NbSi$_{4}$W, film with its surfaces parallel to the (010) planes, film thickness ca. 12 Å, Miller indices {001} in the underlying tetragonal lattice, Al substitution at the outermost Si positions
functional: GGA-PBE
electronic density of states near the Fermi level (within about 0.2 eV): 0.539 states/eV per atom

InSe$_{4}$Ta$_{4}$Te$_{4}$ [F$\bar{4}$3m], (001) surface plane, 5.5 Å thin film
functional: GGA-PBEsol
electronic density of states near the Fermi level (within about 0.2 eV): 0.776 states/eV per atom

TiSnSe4 [P2/m]
functional: vdW-DF2
electronic density of states near the Fermi level (within about 0.2 eV): 0.344 states/eV per atom

Hf2TiC3 [Cmmm], (010) surface, 6.8 Å film
functional: GGA-PBE
electronic density of states near the Fermi level (within about 0.2 eV): 0.219 states/eV per atom

NbW$_{2}$ [Fmmm], (010) surface plane, 6.8 Å thin film
functional: GGA-PBE
electronic density of states near the Fermi level (within about 0.2 eV): 1.125 states/eV per atom

δ-NW, (11$\bar{2}$0) surface plane, 8.5 Å thin film
functional: vdW-DF-C09
electronic density of states near the Fermi level (within about 0.2 eV): 0.534 states/eV per atom

monoclinic CuF$_{2}$ [P2$_{1}$/c], (001) surface plane, 9.4 Å thin film
functional: RPBE
electronic density of states near the Fermi level (within about 0.2 eV): 0.805 states/eV per atom

Ag$_{3}$Al [Pmmn], (100) surface plane, 4.6 Å thin film
functional: GGA-PBEsol
remark: doubtful
electronic density of states near the Fermi level (within about 0.2 eV): 0.460 states/eV per atom